wurtzite AlN (P63mc), Li on Al's site, net spin 1 μB at charge -1 and 0 μB at charge -2 by DFT-HSE06 (remark: such values missed their lab check) → emission FWHM at 0 K for electron capture in charge state -1 0.62 eV, FWHM at 0 K of the luminescence from hole capture by a centre of charge -2 0.48 eV
monoclinic hafnium oxide (P21/c), C_O–Vac_O, 4-fold Hf-coordinated O site (mean distance 2.20 Å) and 3-fold Hf-coordinated O site (mean distance 2.08 Å), total magnetic moment 0 μB for q = +2 and 1 μB for q = +1, metastable configuration for q = +1 by DFT-HSE06 (remark: it has rearranged away from the named sites; one charge is never the lowest (negative U); one vibration describes it poorly; the host also self-traps holes; such values missed their lab check) → FWHM at 0 K of the luminescence from hole capture by a centre of charge +1 0.49 eV
4H-silicon carbide, P_C–Sc_Si, on the quasi-cubic site of C and the quasi-cubic site of Si, net spin 1 μB at charge +1 and 0 μB at charge 0 by DFT-HSE06 (remark: such values missed their lab check) → emission FWHM at 0 K for electron capture in charge state +1 0.41 eV
silicon-I, Zn_Si–Cr_i, M_tot = 4 μ_B at q = 0, M_tot = 5 μ_B at q = -1 by DFT-r2SCAN (remark: such values missed their lab check) → FWHM at 0 K of the luminescence from hole capture by a centre of charge -1 0.08 eV